DFT results

When C on O's site with added H near the interface of amorphous Al2O3 on β-Ga2O3(-201) (β-Ga2O3, d = 0.8 Å from interface 1) is calculated with r2SCAN (remark: one site in one model; the passivant doesn't stay bonded at the defect; the defect moves or rebonds away from this site; includes a wider rearrangement of the stack; an unsure charge correction; the same calculation in HSE06 missed its lab check), the ε(+7/+5) above the β-Ga2O3 valence band maximum is 1.00 eV.